ordered Ge0.8Si0.2 (No. 139); r2SCAN; product of resistivity and electron mean free path along the c direction 7.126 10⁻¹⁶ Ω m²
WGeSi (No. 12); OFR2; density of states within about 0.2 eV of the Fermi energy 0.136 states/eV per atom